formula & symmetry & experimental value & method & result \\
\hline
YbMnGe & P-62m, hexagonal & - & r2SCAN & reflectance at 450 nm 47 %; reflectance at 550 nm 49 %; reflectance at 633 nm 48 %; reflectance at 650 nm 48 % \\
Sr$_3$Au$_9$Sn$_2$ & Immm, orthorhombic & - & r2SCAN & Fermi-level DOS including spin-orbit effects 0.30 per eV per atom \\
Na$_2$SrGeS$_4$ & R3c, rhombohedral & density = 2.998 g/cm³ (trigonal, calculated from lattice parameters) & r2SCAN & distance to the convex hull 0.0 meV/atom; cohesive energy 3.84 eV/atom; D$_{calc}$ 2.96 g/cm3 \\
Ba$_3$Sc$_2$O$_5$I$_2$ & I4/mmm, tetragonal & - & r²SCAN+rVV10 & m$_e$* (DOS) 1.4 m0; N$_C$ (300 K) 4.3e+19 cm⁻³; energy difference between the first and second conduction bands 0.10 eV; m$_h$ 1.4 m0; hole density-of-states effective mass 2.6 m0; effective valence band density of states (300 K) 1.1e+20 cm⁻³ \\
AsS2 & P21 & - & r²SCAN+rVV10 & valence-band separation E$_{v1}$ − E$_{v2}$ 0.16 eV \\
NiBi$_3$ & P2$_1$/m, monoclinic & - & r²SCAN+rVV10 & principal EFG component V$_{zz}$ at the Ni site 1.00 ×10²¹ V/m²; (V$_{xx}$ − V$_{yy}$)/V$_{zz}$ at the Ni site 0.56; magnitude of the Ni quadrupole coupling constant 3.92 MHz; highest NQR transition frequency for Ni 2.06 MHz \\
Y$_2$Pd$_6$P$_3$ & P-62m, hexagonal & - & r2SCAN & real part ε$_1$ of the complex permittivity for 633 nm light -0.49; imaginary part of the dielectric constant at a wavelength of 633 nm 18 \\
Ce2CdN2Se2 & P42/nmc & - & r2SCAN & m$_e$* (DOS) 20 m0; N$_C$ (300 K) 2.2e+21 cm⁻³; energy difference between the first and second conduction bands 0.00 eV; m$_h$ 0.84 m0; hole density-of-states effective mass 1.5 m0; effective valence band density of states (300 K) 4.4e+19 cm⁻³ \\